| Compound | Symmetry | Functional | Result |
|---|---|---|---|
| monoclinic Mg₂NbO₃ | C2/m, No. 12 | MACE-MPA-0 (machine-learned potential) | shear modulus (Hill average) 69.93 GPa; Young's modulus (Hill average) 185.9 GPa; highest zone-centre vibration of the computed cell 641.6 cm⁻¹; Poisson's ratio (Hill average) 0.329; longitudinal speed of sound in a polycrystal 7.396 km/s; transverse speed of sound in a polycrystal 3.732 km/s |
| orthorhombic CoNiTa | Cmcm, No. 63 | HISS | calculated band gap 0.0 eV |